crystal, symmetry, case, functional, remark, enthalpy of formation [eV/atom]
Hf2SnSiO8, "Pc, #7", 2/2 superlattice, PBE, -, -2.7
TaMoS4, "Cm, #8", -, optB88-vdW, doubtful: it includes the strain energy of another functional's geometry, -1.1
Pd2CoNiGe2Si2, "Pm, #6", 1/1 superlattice, PBEsol, -, -0.5
Zr2PdPtSi4, "Pm, #6", 1/1 superlattice, PBEsol, -, -0.8
LaScO3, "P63/mmc, #194", -, MACE-MPA-0 (machine-learned potential), -, -3.6
Y3AlC, "Pm-3m, #221", -, r2SCAN, -, -0.6
Al2CO, "R3m, #160", -, optB88-vdW, doubtful: it includes the strain energy of another functional's geometry, -1.4
WSSe, "P-6m2, #187", -, r2SCAN, doubtful: it includes the strain energy of another functional's geometry, -0.8
ZnInPS, "R3m, #160", -, BLYP, -, -0.6
BAlAs2, P3m1, -, LDA, -, 0.0
NaAgSe, "P4/mmm, #123", 2/2 superlattice, PBEsol, -, -0.5
AgAuPdSn, "Pmn21, #31", -, AM05, -, -0.2